Calculated properties

DFT (r2SCAN) predicts that rhombohedral Cs$_{2}$AgI (cesium silver iodide) [#160] has a lowest ω$_{opt}$(Γ) (< 0 if imaginary) of 39.30 cm⁻¹.